DFT results

crystal & case & theory & remark & lower limit of log10 of the uptake rate on Mo(110) over that on SiO2 (250 °C) & upper limit of log10 of the uptake rate on Mo(110) over that on SiO2 (250 °C) \\
\hline
clean (110) surface of molybdenum in comparison with amorphous SiO2 bearing 4.1 OH per square nanometer & initial uptake of MoCl5 after the inhibitor HCOOH (100 Pa; a layer with a one-molecule gap in each cell wherever it stays), precursor at 10 Pa & transition-state theory on r2SCAN+rVV10 (no better than guessing on published processes) & this method missed its lab check on sticking probabilities; first steps on ideal surfaces, not a film's selectivity; one patch of a glass that a learned potential made; the limits are for a further step that takes 1 s or no time; the slab has a lower form; this approach missed its lab check on selectivity; uptake on SiO2 may be too low & 8.5 & 11.8 \\